In$_{4}$PdTi$_{5}$ (space group #123) was studied in r²SCAN, where its average QTAIM atomic volume of Ti equals 13.2 Å^3, its average QTAIM atomic volume of Pd equals 21.5 Å^3 and its average QTAIM atomic volume of In equals 24.0 Å^3.
LaAsP$_{4}$ (space group #11) was studied in r²SCAN, where its average QTAIM atomic volume of La equals 22.6 Å^3, its average QTAIM atomic volume of As equals 26.9 Å^3 and its average QTAIM atomic volume of P equals 22.3 Å^3.
Within r²SCAN, Ga$_{6}$Zn$_{8}$Ag (space group #148) is found to have an average QTAIM atomic volume of Ag of 19.7 Å^3, an average QTAIM atomic volume of Zn of 15.9 Å^3 and an average QTAIM atomic volume of Ga of 17.7 Å^3.
Within r²SCAN, La2Co (space group P-1) is found to have an average QTAIM atomic volume of La of 32.8 Å^3 and an average QTAIM atomic volume of Co of 21.5 Å^3.
Cu$_{5}$Bi$_{2}$B$_{4}$O$_{14}$ (space group #2) was studied in r2SCAN+U, where its average QTAIM atomic volume of Bi equals 22.2 Å^3, its average QTAIM atomic volume of Cu equals 9.9 Å^3, its average QTAIM atomic volume of B equals 1.6 Å^3 and its average QTAIM atomic volume of O equals 13.8 Å^3.
Within r²SCAN, MnVNb (space group #74) is found to have an average QTAIM atomic volume of Nb of 16.1 Å^3, an average QTAIM atomic volume of V of 12.4 Å^3 and an average QTAIM atomic volume of Mn of 14.9 Å^3.
Within r2SCAN+rVV10, AuPdK$_{5}$O$_{2}$ (space group #123) is found to have an average QTAIM atomic volume of K of 23.2 Å^3, an average QTAIM atomic volume of Pd of 39.5 Å^3, an average QTAIM atomic volume of Au of 54.2 Å^3 and an average QTAIM atomic volume of O of 17.2 Å^3.
Within r2SCAN+rVV10, C12H32CuF2N4O4 (space group P-1) is found to have an average QTAIM atomic volume of N of 12.3 Å^3, an average QTAIM atomic volume of H of 4.7 Å^3, an average QTAIM atomic volume of Cu of 11.9 Å^3, an average QTAIM atomic volume of C of 7.2 Å^3, an average QTAIM atomic volume of O of 17.6 Å^3 and an average QTAIM atomic volume of F of 17.6 Å^3.
Co$_{3}$Fe$_{13}$ (space group #123) was studied in r²SCAN, where its average QTAIM atomic volume of Fe equals 11.4 Å^3 and its average QTAIM atomic volume of Co equals 11.9 Å^3.
EuSr$_{2}$Se$_{3}$ (space group #164) was studied in r2SCAN+rVV10, where its average QTAIM atomic volume of Sr equals 19.4 Å^3, its average QTAIM atomic volume of Eu equals 21.0 Å^3 and its average QTAIM atomic volume of Se equals 39.5 Å^3.
NiCrV$_{6}$ (space group #65) was studied in r²SCAN, where its average QTAIM atomic volume of V equals 11.8 Å^3, its average QTAIM atomic volume of Cr equals 13.8 Å^3 and its average QTAIM atomic volume of Ni equals 15.6 Å^3.
C$_{8}$H$_{28}$AgBiBr$_{8}$N$_{4}$ (space group #2) was studied in r2SCAN+rVV10, where its average QTAIM atomic volume of Ag equals 20.4 Å^3, its average QTAIM atomic volume of Bi equals 21.7 Å^3, its average QTAIM atomic volume of C equals 8.4 Å^3, its average QTAIM atomic volume of N equals 13.2 Å^3, its average QTAIM atomic volume of H equals 5.0 Å^3 and its average QTAIM atomic volume of Br equals 38.7 Å^3.
FeAs$_{4}$ (space group #20) was studied in r²SCAN, where its average QTAIM atomic volume of Fe equals 11.4 Å^3 and its average QTAIM atomic volume of As equals 19.1 Å^3.
Li3Ni2F7 (space group Cmc21) was studied in r2SCAN+U, where its average QTAIM atomic volume of Li equals 3.1 Å^3, its average QTAIM atomic volume of Ni equals 8.6 Å^3 and its average QTAIM atomic volume of F equals 13.1 Å^3.
C$_{16}$H$_{26}$Co$_{2}$O$_{4}$P$_{2}$ (space group #2) was studied in r2SCAN+rVV10, where its average QTAIM atomic volume of Co equals 10.5 Å^3, its average QTAIM atomic volume of H equals 6.9 Å^3, its average QTAIM atomic volume of C equals 11.2 Å^3, its average QTAIM atomic volume of P equals 9.6 Å^3 and its average QTAIM atomic volume of O equals 20.4 Å^3.
Within r2SCAN+U, Ni$_{2}$PbF$_{9}$ (space group #5) is found to have an average QTAIM atomic volume of Pb of 13.9 Å^3, an average QTAIM atomic volume of Ni of 7.8 Å^3 and an average QTAIM atomic volume of F of 13.5 Å^3.
Within r²SCAN, Al$_{2}$Ga$_{7}$Zn$_{2}$ (space group #12) is found to have an average QTAIM atomic volume of Zn of 15.9 Å^3, an average QTAIM atomic volume of Ga of 19.6 Å^3 and an average QTAIM atomic volume of Al of 13.2 Å^3.
ordered Hf$_{0.5}$Zr$_{2.5}$Al (space group #55) was studied in r²SCAN, where its average QTAIM atomic volume of Hf equals 21.1 Å^3, its average QTAIM atomic volume of Zr equals 19.5 Å^3 and its average QTAIM atomic volume of Al equals 23.9 Å^3.
MnAg$_{4}$Ge$_{2}$S$_{7}$ (space group #9) was studied in r²SCAN, where its average QTAIM atomic volume of Ag equals 21.8 Å^3, its average QTAIM atomic volume of Mn equals 14.1 Å^3, its average QTAIM atomic volume of Ge equals 13.2 Å^3 and its average QTAIM atomic volume of S equals 26.0 Å^3.
YLa$_{4}$N$_{4}$ (space group #12) was studied in r²SCAN, where its average QTAIM atomic volume of La equals 23.9 Å^3, its average QTAIM atomic volume of Y equals 13.9 Å^3 and its average QTAIM atomic volume of N equals 16.3 Å^3.
CmZrO4 (space group R-3m) was studied in r²SCAN, where its Bader basin volume averaged over Cm sites equals 14.5 Å^3, its average QTAIM atomic volume of Zr equals 10.0 Å^3 and its average QTAIM atomic volume of O equals 11.9 Å^3.
SnLa$_{2}$Te (space group #166) was studied in r2SCAN+rVV10, where its average QTAIM atomic volume of La equals 25.2 Å^3, its average QTAIM atomic volume of Sn equals 45.0 Å^3 and its average QTAIM atomic volume of Te equals 44.7 Å^3.
Within r2SCAN+rVV10, IrBa$_{5}$Br$_{5}$ (space group #12) is found to have an average QTAIM atomic volume of Ba of 30.2 Å^3, an average QTAIM atomic volume of Ir of 49.0 Å^3 and an average QTAIM atomic volume of Br of 44.0 Å^3.
AgKPo (space group #129) was studied in r2SCAN+rVV10, where its average QTAIM atomic volume of K equals 22.7 Å^3, its average QTAIM atomic volume of Ag equals 23.3 Å^3 and its average QTAIM atomic volume of Po equals 49.3 Å^3.
Mg2TaPd3Sb3 (space group Cc) was studied in r²SCAN, where its average QTAIM atomic volume of Mg equals 6.2 Å^3, its average QTAIM atomic volume of Ta equals 16.4 Å^3, its average QTAIM atomic volume of Pd equals 23.4 Å^3 and its average QTAIM atomic volume of Sb equals 28.6 Å^3.
In$_{4}$AuBa$_{5}$ (space group #123) was studied in r²SCAN, where its average QTAIM atomic volume of Ba equals 30.6 Å^3, its average QTAIM atomic volume of Au equals 39.9 Å^3 and its average QTAIM atomic volume of In equals 44.8 Å^3.
Within r²SCAN, Be$_{2}$Rb$_{2}$Si$_{2}$O$_{7}$ (space group #34) is found to have an average QTAIM atomic volume of Rb of 25.6 Å^3, an average QTAIM atomic volume of Be of 1.6 Å^3, an average QTAIM atomic volume of Si of 2.7 Å^3 and an average QTAIM atomic volume of O of 18.6 Å^3.
IrCsO$_{4}$ (space group #88) was studied in r²SCAN, where its average QTAIM atomic volume of Cs equals 36.1 Å^3, its average QTAIM atomic volume of Ir equals 14.5 Å^3 and its average QTAIM atomic volume of O equals 19.1 Å^3.
PtFeLi$_{4}$O$_{6}$ (space group #5) was studied in r2SCAN+U, where its average QTAIM atomic volume of Li equals 2.9 Å^3, its average QTAIM atomic volume of Fe equals 7.1 Å^3, its average QTAIM atomic volume of Pt equals 11.8 Å^3 and its average QTAIM atomic volume of O equals 12.8 Å^3.
RuNb$_{4}$Ti$_{4}$ (space group #69) was studied in r²SCAN, where its average QTAIM atomic volume of Ti equals 12.1 Å^3, its average QTAIM atomic volume of Nb equals 19.7 Å^3 and its average QTAIM atomic volume of Ru equals 24.9 Å^3.
InTa$_{4}$GeC$_{2}$ (space group #187) was studied in r²SCAN, where its average QTAIM atomic volume of Ta equals 13.7 Å^3, its average QTAIM atomic volume of In equals 22.5 Å^3, its average QTAIM atomic volume of Ge equals 18.9 Å^3 and its average QTAIM atomic volume of C equals 11.3 Å^3.
Within r²SCAN, BeB$_{2}$C$_{2}$ (space group #59) is found to have an average QTAIM atomic volume of Be of 1.8 Å^3, an average QTAIM atomic volume of B of 2.8 Å^3 and an average QTAIM atomic volume of C of 15.8 Å^3.